DFT results

PtSe₃TeZr, two-dimensional (2D) nanosheet, +2% in-plane biaxial strain by PBEsol → total energy per atom referenced to zero strain 6.073 meV per atom, avg. in-plane σ2D (tension > 0) 1.364 N/m
γ-dicobalt silicate, -2% uniaxial deformation along [001] by PBE → magnetization M 0.86 μ_B/atom